{"formula": "HfO₂ (Pbcn, SG 60) with iron at 6.25% of cation sites, charge neutrality being kept by oxygen vacancies at 1.56% of oxygen sites", "case": "relaxed lattice parameters and positions (zero stress), one Hf₃₀Fe₂O₆₃ SQS, no configurational averaging", "xc": "r²SCAN+rVV10", "average Bader charge per Fe atom [e]": 1.88, "average Bader charge per Hf atom [e]": 2.73, "average Bader charge per O atom [e]": -1.36}